DFT results

ScOs2 [Fd-3m]; LDA; density of states within about 0.2 eV of the Fermi level: 0.973 states/eV per atom
corundum-type Ta<sub>2</sub>Mg<sub>4</sub>O<sub>9</sub> [P-3c1], (0001) biaxial strain, ε<sub>∥</sub> = +1.5%, ε<sub>⊥</sub> = 0; HSE06; mean distance to the nearest neighbour: 1.981 Å; shortest distance from Ta to its first shell of neighbours: 1.906 Å; longest distance from Ta to its first shell of neighbours: 2.121 Å
Al<sub>6</sub>GaSb<sub>4</sub>As<sub>3</sub> [R3m]; GW (G₀W₀@PBE); theoretical smallest direct gap: 1.025 eV
GaCo<sub>2</sub>YCa [Imm2]; vdW-DF-cx; volume: 17.9 Å³ per atom
ordered Si<sub>2.5</sub>Sn<sub>1.5</sub>C [Cm]; BEEF-vdW (remark: doubtful: it includes the strain energy of another functional's geometry); formation energy: 0.38 eV per atom
Zn<sub>4</sub>HgCd<sub>3</sub>Se<sub>8</sub> [R3m], pressurized to 6 GPa; r2SCAN; theoretical smallest direct gap: 0.762 eV
Cd<sub>6</sub>S<sub>2</sub>SeTe<sub>3</sub> [P3m1]; SCAN; mean electron effective mass: 0.09 electron masses
C<sub>2</sub>As<sub>2</sub>Te<sub>3</sub> [Pnma]; LDA (remark: doubtful: it includes the strain energy of another functional's geometry); formation energy: 1.22 eV per atom
AlNiCoNb [F-43m]; LDA (remark: doubtful; without LO-TO splitting); highest zone-center phonon frequency: 320 cm⁻¹
V<sub>5</sub>MgO<sub>12</sub> [C2], uniaxial [100] strain of +2%, laterally clamped; r²SCAN+rVV10; net magnetic moment: 0.17 μB per atom
tetragonal perovskite strontium hafnium oxide, uniaxial [110] strain of +1.5%; HSE06; theoretical band gap: 5.58 eV [expt.: unstrained SrHfO3 (cubic perovskite, Pm-3m): band gap 6.1 eV]
Y<sub>2</sub>SrBaO<sub>5</sub> [P-1], P-1 ordered phase, 100% dissimilar pairs; M06; theoretical band gap: 5.22 eV
Co<sub>6</sub>RhRu<sub>3</sub> [P3m1], uniaxial [1-100] strain of +1.5%; r2SCAN; spin polarisation near the Fermi level: -18.36 %; largest spin moment on one atom: 2.026 μB
Cd<sub>2</sub>Ni<sub>3</sub>Pd<sub>3</sub> [Pmmm]; PBEsol; lowest optical phonon at the zone centre (negative if imaginary): 93.72 cm⁻¹
SnInAu<sub>2</sub> [P4/mmm], same cell size and shape as Au<sub>2</sub>AgSn; PBEsol; density of states within about 0.2 eV of the Fermi level: 0.399 states/eV per atom
HgCd<sub>2</sub>S<sub>2</sub>Te [I-4m2]; PET-OMat-S (machine-learned potential); bulk modulus: 45 GPa